First-principles data

Within r2SCAN on r2SCAN+rVV10 geometries, hexagonal 2H-WSe2 (P63/mmc) with Se sites 1.56% occupied by As (5.0×10²⁰ dopants/cm³) (layered bulk, neutral dopants in a periodic supercell, undoped r2SCAN+rVV10 lattice parameters, without SOC) (remark: the same calculation in HSE06 missed its lab check) is found to have a calculated doping-induced change in the separation of the host-like conduction and valence band edges of -0.037 eV. GaN (space group P6_3mc) doped with 6.1×10²⁰ cm⁻³ of Ge replacing 1.39% of the N atoms (neutral dopants in a periodic supercell, undoped r2SCAN lattice parameters, without SOC) was studied in LAK on r2SCAN geometries (remark: not checked against measurements), where its calculated doping-induced change in the separation of the host-like conduction and valence band edges equals 0.113 eV.